Task: estimate the HSE result for ordered Sr0.75Ca0.25O (space group No. 221).
Answer: calculated smallest direct gap 4.86 eV and calculated E_g^SOC 4.84 eV

Q: What does r²SCAN give for Sc3PtAg2 (space group No. 65)?
A: The reflectivity (450 nm) is 29 %, the reflectivity (550 nm) is 39 %, the reflectivity (633 nm) is 53 % and the reflectivity (650 nm) is 54 %.